crystal	symmetry	case	theory	calculated direct gap Eg,dir [eV]
half-Heusler NiTiGe	-	-	GW (G₀W₀@LDA)	1.914
Na3Cl2Br	I4/mmm	(110)-plane biaxial strain: +2%	HSE06@PBE	5.754